crystal  symmetry  method  result
ilmenite-type TiSnO3  R-3  HSE06+D3  magnetic moment 0.00 μB per atom
Pr2Zn4AsSe3S2  R3m  PBEsol  enthalpy of formation -1.06 eV/atom
Mo2O4(P2O7)  Cc  r2SCAN+U  mass density 3.49 g/cm³
Ca4YIr  I4/m  r2SCAN  volume 35.8 A^3/atom